Simulation summary

CsNpSnSe3 (P21/m) was studied in r2SCAN+rVV10, where its electron density of states mass equals 0.55 m_e, its effective density of conduction states at 300 K equals 1e+19 per cm³, its distance to the next conduction band of its spin equals 0.58 eV, its distance to the conduction bottom of the other spin equals 0.06 eV, its hole mass equals 0.91 m_e and its hole density of states mass equals 1.9 m_e. Rb2NaBO3 (C2) was studied in r2SCAN, where its electron density of states mass equals 0.49 m_e, its effective density of conduction states at 300 K equals 8.6e+18 per cm³, its distance to the next conduction band equals 2.21 eV, its hole density of states mass equals 31 m_e, its effective density of valence states at 300 K equals 4.3e+21 per cm³ and its distance to the next valence band equals 0.01 eV. Within r2SCAN+rVV10, CsMg4Sb3 (P4/mmm) is found to have an electron density of states mass of 0.36 m_e, an effective density of conduction states at 300 K of 5.5e+18 per cm³, a distance to the next conduction band of 0.78 eV, a hole mass of 0.92 m_e, a hole density of states mass of 2.1 m_e and an effective density of valence states at 300 K of 7.9e+19 per cm³. Within r2SCAN+rVV10, C7H2BrF4NO (P-1) is found to have an electron density of states mass of 7.4 m_e, an effective density of conduction states at 300 K of 5e+20 per cm³, a distance to the next conduction band of 0.00 eV, a hole mass of 5.4 m_e, a hole density of states mass of 8.4 m_e and an effective density of valence states at 300 K of 6.1e+20 per cm³. Hg3SiO2F6 (P-3m1) was studied in r2SCAN+rVV10, where its electron density of states mass equals 0.66 m_e, its effective density of conduction states at 300 K equals 1.4e+19 per cm³, its distance to the next conduction band equals 3.71 eV, its hole mass equals 4.3 m_e, its hole density of states mass equals 5.6 m_e and its effective density of valence states at 300 K equals 3.4e+20 per cm³. Within r2SCAN+rVV10, C13H16N4O2 (P-1) is found to have an electron density of states mass of 3.6 m_e, an effective density of conduction states at 300 K of 1.7e+20 per cm³, a distance to the next conduction band of 0.00 eV, a hole mass of 38 m_e, a hole density of states mass of 13 m_e and an effective density of valence states at 300 K of 1.2e+21 per cm³. Within r2SCAN+U, ZnCoGeO4 (P4122) is found to have an electron density of states mass of 0.32 m_e, an effective density of conduction states at 300 K of 4.6e+18 per cm³, a distance to the next conduction band of its spin of 0.87 eV, a hole mass of 3.0 m_e, a hole density of states mass of 5.4 m_e and an effective density of valence states at 300 K of 3.2e+20 per cm³. C10H9N3O2 (P21) was studied in r2SCAN+rVV10, where its electron density of states mass equals 4.6 m_e, its effective density of conduction states at 300 K equals 2.5e+20 per cm³, its distance to the next conduction band equals 0.00 eV, its hole mass equals 4.6 m_e, its hole density of states mass equals 12 m_e and its effective density of valence states at 300 K equals 1e+21 per cm³. Zn4MnS5 (P3m1) was studied in r2SCAN, where its electron density of states mass equals 3.4 m_e, its effective density of conduction states at 300 K equals 1.6e+20 per cm³, its distance to the next conduction band of its spin equals 0.09 eV, its hole mass equals 1.5 m_e, its hole density of states mass equals 2.0 m_e and its effective density of valence states at 300 K equals 7.2e+19 per cm³. Within r2SCAN+rVV10, TlLaTeS (R-3m) is found to have an electron density of states mass of 4.5 m_e, an effective density of conduction states at 300 K of 2.4e+20 per cm³, a distance to the next conduction band of 0.38 eV, a hole mass of 0.56 m_e, a hole density of states mass of 0.51 m_e and an effective density of valence states at 300 K of 9.2e+18 per cm³. K2Si4O9 (P63/m) was studied in r2SCAN, where its electron density of states mass equals 0.47 m_e, its effective density of conduction states at 300 K equals 8e+18 per cm³, its distance to the next conduction band equals 1.75 eV, its hole mass equals 2.7 m_e, its hole density of states mass equals 5.6 m_e and its effective density of valence states at 300 K equals 3.4e+20 per cm³. Tl3Hg2ZnF9 (P-3m1) was studied in r2SCAN, where its electron density of states mass equals 1.3 m_e, its effective density of conduction states at 300 K equals 3.9e+19 per cm³, its distance to the next conduction band equals 1.18 eV, its hole mass equals 1.0 m_e, its hole density of states mass equals 6.9 m_e and its effective density of valence states at 300 K equals 4.5e+20 per cm³.